First-principles data

At the r2SCAN+rVV10 level, rock-salt MgO with 1 Be for Mg in 16 formula units ((111) film at -1% biaxial strain, space group Cm, pseudocubic axes a ≤ b ≤ c) (remark: this method missed its lab check; r2SCAN+rVV10 missed a lab check of how strain shifts anatase's soft mode) shows a ratio of the soft-mode dielectric strength to the ionic permittivity along a of 0.10 and a relative contribution of the soft mode to the lattice dielectric constant along b of 0.10. According to LDA, Sr3Ti2O7 in the Ruddlesden-Popper structure with 4 substitutional Ba on the Sr sublattice per 2-formula-unit cell (lowest arrangement found, stress-free, space group I4/mmm, the ideal Ruddlesden-Popper cell's axes a ≤ b) (remark: the same calculation in r2SCAN+rVV10 missed its lab check; functionals disagree on whether it's polar) has a ratio of the soft-mode dielectric strength to the ionic permittivity along a of 0.96 and a relative contribution of the soft mode to the lattice dielectric constant along b of 0.96.